First-principles data

r2SCAN gives a neutral Ge monovacancy in GeSi₅ [Imm2] (in the germanium-rich limit, using a cell of 30 atoms) a defect formation energy of 4.03 eV. LDA predicts that a neutral S vacancy (site 1 of 8) in NbWMo2S8 [P1] (24-atom cell, from the pure elements) (remark: doubtful: it includes the strain energy of another functional's geometry) has a defect formation energy of 4.01 eV. LDA predicts that a neutral Mo monovacancy (site 2 of 2) in TiMo₂TaS₈ [Pmm2] (24-site supercell, all Δμ = 0 relative to the elemental phases) (remark: doubtful: it includes the strain energy of another functional's geometry) has a defect formation energy of 5.67 eV. r2SCAN predicts that a neutral C vacancy in Si4Ge3C [P-43m] (64-atom cell, from the pure elements) has a defect formation energy of 2.05 eV. PET-OMat-S (machine-learned potential) gives a neutral Pt monovacancy in fluorite-type PtSn₂ (in the tin-rich limit, using a cell of 24 atoms) a defect formation energy of 0.47 eV. MACE-MPA-0 (machine-learned potential) gives the neutral P self-interstitial in Na₄HgP₂ [R-3m] (28-site supercell, all Δμ = 0 relative to the elemental phases) a defect formation energy of 1.04 eV. PET-OMat-S (machine-learned potential) gives a neutral N monovacancy (site 8 of 8) in GeSi₅N₈ [Pm] (28-site supercell, all Δμ = 0 relative to the elemental phases) a defect formation energy of 4.87 eV. LDA gives a neutral Zr vacancy in HfZrO4 [P-4m2] (24-atom cell, from the pure elements) (remark: doubtful: it includes the strain energy of another functional's geometry) a defect formation energy of 17.45 eV. MACE-MPA-0 (machine-learned potential) gives a neutral In monovacancy (site 4 of 4) in In₄GaAs₂Sb₃ [Cm] (30-site supercell, all Δμ = 0 relative to the elemental phases) a defect formation energy of 1.08 eV. PET-MAD-S 1.6 (machine-learned potential) gives a neutral P monovacancy in In₃P₂As [P-3m1] (24-site supercell, all Δμ = 0 relative to the elemental phases) a defect formation energy of 0.21 eV. TPSS predicts that a neutral Zr monovacancy in Zr₂N [P4₂/mnm] (in the zirconium-rich limit, using a cell of 24 atoms) (remark: doubtful: it includes the strain energy of another functional's geometry) has a defect formation energy of 4.15 eV. PET-OMat-S (machine-learned potential) predicts that a neutral Ge-on-Si antisite in GeSiCSn [P3m1] (36-site supercell, all Δμ = 0 relative to the elemental phases) has a defect formation energy of 0.40 eV.